Within an estimate of the branch point (r²SCAN), SrGa2As2O7 in R32 is found to have a charge neutrality level (CNL) measured from the top of the valence band of 2.17 eV.